Within MEAM (force field), a (311) slab of gamma′-AlNi3 (d_slab = 6.4 Å) is found to have a γ_surf of 2.08 J m-2. ordered RbAlSe1.5S0.5 (space group P1, no. 1) was studied in GGA-PBEsol, where its bulk modulus B equals 16 GPa. Within PET-OMAD-S (machine-learned potential), a (110) slab of YSc2Pd3 intermetallic (space group P4/mmm, no. 123) (d_slab = 9.4 Å) is found to have a γ_surf of 1.10 J m-2. Within r²SCAN+D3(BJ)-ATM, a neutral gallium self-interstitial (Ga_i) in Ca2ZnGa4Al3 intermetallic (space group P-4m2, no. 115) (30 atoms per supercell, pure elements as reference) (remark: doubtful: it includes the strain energy of another functional's geometry) is found to have a formation energy E_f of 2.29 eV. A neutral In vacancy (6-fold site) in MgIn5Se8 (space group I-4m2) (28-atom cell) was studied in GGA-PBEsol (remark: doubtful: it relaxed to a cell whose proportions differ from the given one's by over 8%), where its density of states N(E) averaged over approximately E_F ± 0.4 eV equals 0.437 states/eV per atom. Within rVV10, arsenic at the sulfur position (As_S) (site 4 of 4) in SnW2S4Se2 (space group P1, no. 1) (1 out of 16) is found to have an energy of substitution of 1.23 eV. LiBa4Ru3O12 (lithium barium ruthenium oxide) (space group Im-3m, no. 229) was studied in PBEsol+DMFT (remark: not the ground state), where its largest long-lived d-shell local moment in the paramagnetic state equals 1.502 μ_B and its largest unscreened (instantaneous) d-shell local moment equals 2.098 μ_B. Within HSE, a neutral yttrium-site vacancy (V_Y) (next to 7 Ag and 1 Ga) in Y4Ag3Ga intermetallic (space group R-3m, no. 166) (32 atoms per supercell, pure elements as reference) (remark: doubtful: it includes the strain energy of another functional's geometry) is found to have a formation energy E_f of 2.22 eV. Y3PdAl3Si2 (yttrium palladium aluminum silicide) (space group P-62m, no. 189) was studied in GGA-PBEsol, where its bulk modulus B equals 102 GPa. ordered PbSnS1.5Te0.5 (space group P-1, no. 2) was studied in r²SCAN+rVV10, where its volume equals 26.9 Å³/atom. Mn4Rh4CoIr3Si4 (space group P-43m) was studied in r²SCAN+rVV10 (remark: doubtful: it includes the strain energy of another functional's geometry), where its ΔH_mix relative to MnRhCoSi (F-43m) and MnRhIrSi (F-43m) equals -0.856 meV/atom. Ta2W4GaB7 (tantalum tungsten gallium boride) (space group C2, no. 5) was studied in GGA-PBEsol (remark: doubtful: it relaxed to a cell whose proportions differ from the given one's by over 8%), where its formation energy per atom equals -0.27 eV atom⁻¹.